First-principles data

Formula  Space group  System  Method  Remark  Result
amorphous Si4O5N2  -  reaction Si-O + HCl → Si-Cl + H-O of one molecule with one Si-O bond, at one 1.62 Å bond picked as typical, with the attacked Si bonded to 3 O and 1 N, and the leaving O to 2 Si at an angle of 124° to the bond  r2SCAN on r2SCAN+rVV10 geometries  not checked against measurements; a learned potential made the glass  pre-reactive complex energy relative to the separated reactants (free molecule and empty glass) 0.20 eV
Al(CH<sub>3</sub>)<sub>3</sub> on the Al-terminated (10-11) surface of Ni<sub>2</sub>Al<sub>3</sub>  -  -  detailed balance with unit sticking on r2SCAN+rVV10//rev-vdW-DF2  the same calculation in rev-vdW-DF2 missed its lab check on binding energies; some starts fell apart, so it may be short-lived  log10 k<sub>des</sub> (s⁻¹) at 200 °C 4.2; log10 k<sub>des</sub> (s⁻¹) at 300 °C 6.5; log10 k<sub>des</sub> (s⁻¹) at 400 °C 8.1
aminated monoclinic HfO2(001), with 3.8 bridging NH2 and 3.8 bridging OH per nm²  -  surface Hf atom (bonded to 5 O and N, and to Cl of the adsorbate; 1.3 Å below the adsorbate-free surface's top heavy atom) beside intact adsorbed Cl2, coverage 0.95 per nm²  HSE06 ΔSCF on r2SCAN+rVV10 geometries  its lab check passed, but had no case like this; the surface is metastable, as it has a lower form; at best metastable, as a reacted form is lower; a bond of the surface opens; less sure for a transition metal in a compound  Hf 4f7/2 binding energy shift relative to the substrate peak -0.13 eV
monoclinic Ga<sub>2</sub>O<sub>3</sub>  -  N–Sn defect pair (NO–SnGa), charge-state-specific ground-state geometry  HSE06 hybrid DFT  the pair may not be bound; the supercell may bias an open shell's anisotropy; not checked against measurements  defect level E(+2/+1) − E<sub>v</sub>, hydrostatic strain with ΔV/V₀ = -1.5% 1.145 eV; defect level E(+2/+1) − E<sub>v</sub>, hydrostatic strain with ΔV/V₀ = +1.5% 1.198 eV; Fermi level above E<sub>V</sub> at which the stable charge state changes between +2 and +1, with -2% biaxial strain in the (001) plane 0.860 eV; Fermi level above E<sub>V</sub> at which the stable charge state changes between +2 and +1, with +2% biaxial strain in the (001) plane 1.346 eV; thermodynamic transition level ε(+2/+1) relative to the valence band maximum, uniaxial stress along [100] giving -1% strain 1.077 eV; thermodynamic transition level ε(+2/+1) relative to the valence band maximum, uniaxial stress along [100] giving +1% strain 1.261 eV
0.25 ML O(hcp)/Ru(0001)-(2×2)  -  C atom (bonded to 2 H, N and C; C-N 1.47 Å, C-C 1.52 Å) of intact adsorbed Hf(NEtMe)4, coverage 0.57 × 10¹⁴ cm⁻²  r2SCAN ΔSCF on r2SCAN+rVV10 geometries  not checked against measurements  core-level C 1s binding-energy shift (relative to C bonded to 2 H, N and C in gaseous Hf(NEtMe)4, after adding the adsorbate-free surface's work function) -0.16 eV; initial-state part of the C 1s shift (relative to C bonded to 2 H, N and C in gaseous Hf(NEtMe)4, after adding the adsorbate-free surface's work function) 2.38 eV; final-state (screening) part of the C 1s shift (relative to C bonded to 2 H, N and C in gaseous Hf(NEtMe)4, after adding the adsorbate-free surface's work function) -2.54 eV
amorphous oxide with a metal composition of In:Ga:Zn = 2:1:1  -  O atom (bonded to 4 In; 3.55 Å from the defect) at an O vacancy with one H 2.3 Å away (charge -1; as H on metal; the missing O was bonded to 1 In and 2 Ga; the metals nearest to the vacant site are Ga at 1.7 Å, In at 1.7 Å, Ga at 2.2 Å, Zn at 3.2 Å and In at 3.2 Å)  r2SCAN meta-GGA  such values missed their lab check; a learned potential made the glass; it may ionize in a larger cell; metals trap two of the electrons, and in HSE06 such forms are almost never as stable as charge +1  oxygen-17 quadrupolar coupling C_Q -2.54 MHz; electric field gradient asymmetry parameter 0.10
gas-phase dissociative electron attachment e⁻ + Sb(SiMe3)Cl2 → SbCl2⁻ + SiMe3  -  -  CCSD(T)//ωB97X-D3(BJ)  not checked against measurements; a ground state's spin is unsure  reaction threshold energy from thermochemistry at 0 K 0.65 eV
wurtzite AlN  P63mc  Mg on Al's site next to Mg on Al's site, charge -1, spin 1/2, about Cs symmetry, nucleus: N with 3 Al at 1.84 to 1.87 Å and 1 Mg at 2.01 Å, 3.23 Å from the atom with the most spin, mean of 2 alike  PBEsol on HSE06 geometries  -  isotropic part of the nitrogen-14 hyperfine tensor 1.48 MHz; ¹⁴N dipolar HFCC A<sub>dip</sub> (A∥ = A<sub>iso</sub> + 2A_dip) 2.85 MHz; quadrupolar coupling constant C<sub>Q</sub> for nitrogen-14 -0.38 MHz; local spin population from Voronoi analysis 0.057 electrons
zircon-type HfSiO<sub>4</sub>  -  vacancy–H defect pair (V<sub>O</sub>–H<sub>i</sub>), charge +1, atom: Hf with 7 O at 2.02 to 2.27 Å and 1 H at 2.31 Å, 2.3 Å from the defect  r2SCAN ΔSCF  such values missed their lab check, which had only other elements; the H fills the vacancy; the frozen core may make Hf's shifts 10 to 20% too large  binding-energy shift of the Hf 4f photoemission peak from its position in the defect-free material 0.53 eV; initial-state term of ΔE<sub>B</sub>(Hf 4f) (defective minus perfect crystal) 0.58 eV; final-state contribution to the Hf 4f core-level shift relative to the perfect crystal -0.05 eV
amorphous In-Zn mixed oxide with a molar In-to-Zn ratio of 2:1  -  O atom (bonded to 3 In; to 2 In and 2 Zn without the defect; 3.66 Å from the defect) at interstitial H (charge -1; as a hydroxyl; nearest metals Zn at 2.4 Å, Zn at 2.5 Å, In at 2.7 Å, In at 2.8 Å and In at 3.0 Å)  r2SCAN meta-GGA  such values missed their lab check; a learned potential made the glass; metals trap two of the electrons, and in HSE06 such forms are almost never as stable as charge +1; includes a lasting rearrangement of the glass  oxygen-17 quadrupolar coupling C_Q 3.88 MHz; electric field gradient asymmetry parameter 0.22
product complex of the gas-phase silylation Ni(Me-amd)2 + SiH4 → Ni(Me-amd)(SiH3) + HMe-amd  -  singlet; HMe-amd: N,N'-dimethylacetamidine, Me-amd: N,N'-dimethylacetamidinate  PBE0-D3(BJ)//ωB97X-D3(BJ)  not checked against measurements  H<sub>rel</sub> (298 K, separated reactants as zero) -48.9 kJ/mol
amorphous In-Zn oxide (In:Zn = 1:2)  -  O atom (neighbours Zn at 1.99 Å (which has 3 O), Zn at 2.01 Å (4 O), In at 2.14 Å (5 O), In at 2.19 Å (6 O); 3.48 Å from the defect) at an O vacancy (charge +2; the missing O was bonded to 2 In and 1 Zn; nearest metals In at 2.1 Å, Zn at 2.2 Å, In at 2.3 Å, Zn at 2.6 Å and Zn at 3.2 Å)  LAK with a full core hole on r2SCAN geometries  such values missed their lab check; a learned potential made the glass  O K-edge XANES onset shift (same atom, with defect minus without) -0.26 eV; defect-induced shift of the same atom's O K-edge absorption centroid 0.04 eV
interstitial hydrogen near the interfaces of Si<sub>3</sub>N<sub>4</sub> with the two polar faces of Al<sub>0.25</sub>Ga<sub>0.75</sub>N  -  in a-Si<sub>3</sub>N<sub>4</sub>, 5.7 Å from the Si<sub>3</sub>N<sub>4</sub>/Al<sub>0.25</sub>Ga<sub>0.75</sub>N(000-1) interface (N face, interface 2), bound to 1 N for q = +1 and 1 Si for q = -1  HSE06 hybrid DFT  one site in one model; one charge is only metastable; its rebonding leaves an atom further out short of a bond; the H stays a proton, with its electrons on the stack's own atoms; this method missed its lab check; includes rebonding  trap energy E<sub>T</sub> − E<sub>v</sub> in Al<sub>0.25</sub>Ga<sub>0.75</sub>N band-edge reference, vertical transition 0 → +1 2.55 eV; relaxation energy after the vertical transition from charge 0 to +1 2.00 eV; ΔQ = (Σ m<sub>i</sub> ΔR_i²)^½ between charge states +1 and 0 7.9 amu^½ Å
all-amorphous HfO<sub>2</sub>-on-InGaZn<sub>4</sub>O<sub>7</sub> stack  -  O atom (bonded to 3 Hf at 2.03 to 2.19 Å; 3.1 Å from the defect's centre; 3.4 Å into the amorphous HfO2 from the interface) at an O vacancy with added H (charge +3; 5.1 Å into the amorphous HfO2 from the interface) in a stack  HSE06 ΔSCF  atoms' shifts narrowly missed their lab check; one small model of the interface; includes a wider rearrangement of the stack; atoms move off their sites; the passivant doesn't stay bonded at the defect; the defect has rebonded away from its first site  E<sub>B</sub>(O 1s, with defect) − E<sub>B</sub>(O 1s, same atom without defect) 0.96 eV
gaseous AlH(SiH3)  -  name: hydrido(silyl)aluminium  binary-encounter-Bethe (BEB) theory on G0W0 levels//ωB97X-D3(BJ)  not checked against measurements  total electron-impact ionization cross section Q<sub>ion</sub>(8 eV) 0.0623 Å²; total electron-impact ionization cross section Q<sub>ion</sub>(10 eV) 0.519 Å²; total electron-impact ionization cross section Q<sub>ion</sub>(12 eV) 1.27 Å²; total electron-impact ionization cross section Q<sub>ion</sub>(15 eV) 2.95 Å²; total electron-impact ionization cross section Q<sub>ion</sub>(20 eV) 5.49 Å²; total electron-impact ionization cross section Q<sub>ion</sub>(30 eV) 8.24 Å²
ordered Hf<sub>0.5</sub>Zr<sub>0.5</sub>O<sub>2</sub>  No. 7  Ta–Y defect pair (TaHf–YHf), ordered alloy, lowest-energy configuration for each charge state  DD-r2SCAN  the supercell may bias an open shell's anisotropy; not checked against measurements  sensitivity of the defect formation energy to biaxial tensile strain in the (001) plane, charge state -1, electron chemical potential at the VBM -95 meV/%; slope of defect formation energy vs. tensile strain, uniaxial stress along [100], charge -1, Fermi level at the valence band edge -9 meV/%
diffusion of magnesium atoms along the Σ9 coincidence-site-lattice symmetric tilt boundary (221)[1-10] in fcc aluminum  -  -  RPBE  the same calculation in r2SCAN missed its lab check  activation enthalpy of diffusion in the [11-4] direction, including any defect formation enthalpy 0.88 eV
gas-phase dissociative ionization e⁻ + Al(NMe2) → Al + NMe2⁺ (rearranged) + 2 e⁻  -  -  CCSD(T)//ωB97X-D3(BJ)  not checked against measurements  reaction threshold energy from thermochemistry at 0 K 9.54 eV
H-covered 4H-SiC(000-1) with bilayer steps  -  reaction H(g) + H* → H2(g) (abstraction by a radical) at a surface Si atom at a step's edge, 2.62 nm² cell  rev-vdW-DF2//r2SCAN+rVV10  r2SCAN+rVV10 missed its lab check on barriers; no saddle was found  overall barrier height, largest energy difference between any state and a later, higher one, counting desorption 0.07 eV
the gas-phase protolysis SiHCl3 + HBr → SiHBrCl2 + HCl  -  -  ωB97X-D3(BJ)  -  ΔS of reaction at 1 bar and 298 K 8.8 J/(mol K); ΔZPVE from reactants to products 0.5 kJ/mol
Al(CH<sub>3</sub>)<sub>3</sub> adsorbed on Al/Ni-terminated NiAl(110) precovered with 1.2 dmap per nm²  -  1.64 nm² cell, dmap: 1-dimethylamino-2-propoxide  r2SCAN+rVV10//rev-vdW-DF2  the same calculation in rev-vdW-DF2 missed its lab check on clean surfaces; the layer rearranges into a lower form than its reference; the search may have missed a lower arrangement of the layer; the clean surface's cell may differ in width; it binds differently on the clean surface  shift in adsorption energy vs. the clean surface (positive if weaker) -0.04 eV
bare Ta(110)  -  ordered monolayer of the alkyne C14H26 (R-C≡CH → RCC* + ½ H2, R = dodecyl)  BEEF-vdW on rev-vdW-DF2 geometries  this kind of calculation missed its lab check  molecular areal density of lowest energy per molecule (candidates 3.72, 4.35 and 5.21) 4.35 molecules/nm²
monoclinic ZrO2  P21/c  As on Zr's site, net spin 1 μB at charge -2 and 0 μB at charge -3  r2SCAN meta-GGA  one charge is never the lowest (negative U); the same atoms are lower as another defect; such values missed their lab check  Franck–Condon relaxation energy in charge state -2 after a vertical transition from charge state -3 1.05 eV; Huang–Rhys factor S for relaxation in charge state -2 from the geometry of charge state -3 34; energy of the effective phonon mode at charge -2, 1D configuration coordinate for the -2/-3 transition 25 meV; energy of the effective phonon mode at charge -3, 1D configuration coordinate for the -2/-3 transition 29 meV
amorphous In-Ga mixed oxide with a molar In-to-Ga ratio of 2:1  -  Ga atom (bonded to 5 O at 1.86 to 2.35 Å), pristine, quenched model 7  HSE06 on r2SCAN geometries  such values missed their lab check; a learned potential made the glass  nuclear quadrupole coupling constant C_Q of ⁷¹Ga 20.2 MHz
amorphous In-Ga-Zn oxide (In:Ga:Zn = 2:3:1)  -  In atom (bonded to 6 O; 3.03 Å from the defect) at interstitial H (charge -1; as H on metal; nearest metals In at 1.7 Å, In at 3.0 Å, Ga at 3.1 Å, Ga at 3.3 Å and Ga at 3.6 Å)  HSE06 on r2SCAN geometries  such values missed their lab check, which had only other elements; a learned potential made the glass; usually not the lowest form at this charge  ¹¹⁵In quadrupole coupling C_Q (eQV_zz/h) 106 MHz
V adatom on free-standing 1H-MoTe<sub>2</sub> monolayer with a Mo monovacancy  -  -  r2SCAN+rVV10  this method missed its lab check  E<sub>bind</sub> at the most favourable binding site, free-atom reference, positive when bound 8.71 eV; energy at the penetration transition state, referenced to the free atom -2.65 eV; formation energy at the most stable site, referenced to bulk V -3.79 eV; relative energy of the pass-through transition state (zero: V atom in its bulk) 2.27 eV; energy change from an adatom on the pristine sheet to the most stable site -6.86 eV; E<sub>TS</sub> for penetration vs. adatom on the pristine sheet -0.80 eV
Ru1 Ti1  No. 221  Li dopant on a Ti site (LiTi), rich limits from the elemental reference phases or the onset of spontaneous vacancy formation, neglecting secondary compound phases  PBEsol on r2SCAN geometries  not checked against measurements; may not be converged with the cell's size  solution energy of Li under Ru-rich conditions, relative to bulk Li 0.01 eV; solution energy of Li under Ti-rich conditions, relative to bulk Li 1.52 eV
elementary step CHCHCHCHC* → CCHCHCHC* + H* at the Al/Ru-terminated (110) surface of RuAl  -  -  rev-vdW-DF2  -  TS C···H distance (bond cleavage) 1.42 angstrom; imaginary frequency of the transition state (magnitude, rigid slab) 470 cm⁻¹; total net Bader charge of the adsorbed species in the TS geometry -1.30 e
amorphous ZrO2 on amorphous Al2O3  -  O atom (bonded to 3 Zr at 1.99 to 2.64 Å; 1.6 Å from the defect's centre; 3.4 Å into the amorphous ZrO2 from the interface) at an O vacancy (charge +2; 4.2 Å into the amorphous ZrO2 from the interface) in a stack  r2SCAN ΔSCF on HSE06 geometries  atoms' shifts narrowly missed their lab check; one small model of the interface; includes a wider rearrangement of the stack; atoms move off their sites  O 1s chemical shift from the average binding energy in the bulk-like region of the amorphous ZrO<sub>2</sub> in the absence of the defect -0.03 eV
gas-phase ligand exchange between Mo(CH<sub>3</sub>)<sub>3</sub>Cl<sub>2</sub> and Al(CH<sub>3</sub>)<sub>3</sub> to form Mo(CH<sub>3</sub>)<sub>4</sub>Cl and Al(CH<sub>3</sub>)<sub>2</sub>Cl  -  -  transition-state theory with Eckart tunneling on PBE0-D3(BJ)//ωB97X-D3(BJ)  not checked against measurements; a lower saddle may exist; overstated, as the saddle lies below the reactants  log₁₀ of the second-order rate constant (cm³ molecule⁻¹ s⁻¹) in the infinite-pressure limit at 100 °C -14.5; log₁₀ of the second-order rate constant (cm³ molecule⁻¹ s⁻¹) in the infinite-pressure limit at 200 °C -14.6; log₁₀ of the second-order rate constant (cm³ molecule⁻¹ s⁻¹) in the infinite-pressure limit at 300 °C -14.6; log₁₀ of the second-order rate constant (cm³ molecule⁻¹ s⁻¹) in the infinite-pressure limit at 400 °C -14.6
Ge  Fd-3m  Cu on Ge's site at the perfect screw dislocation, Burgers vector 1/2⟨110⟩, line along ⟨110⟩, core structure: glide set, reconstructed with a double period, one defect per 16.1 Å of line  r2SCAN meta-GGA  this method missed its lab check in Si  E<sub>b</sub> to the dislocation (q = -1, E<sub>b</sub> > 0 attractive) 0.99 eV
O_i near the a-Al<sub>2</sub>O<sub>3</sub>/bixbyite In<sub>2</sub>O<sub>3</sub>(001) interface  -  0.0 Å into the amorphous Al2O3 from interface 2, bonded to 1 Al + 1 In + 1 O at charge +2, bonded to 4 In at charge -2  TASK  one site in one model; shallow levels aren't counted; the defect moves or rebonds away from this site; its depth differs with its charge  energetically favored charge state for a Fermi energy at the top of the bixbyite In<sub>2</sub>O<sub>3</sub> valence band 2 e; stable defect charge at E<sub>F</sub> − E<sub>VBM</sub> = E<sub>g</sub> in bixbyite In<sub>2</sub>O<sub>3</sub> -2 e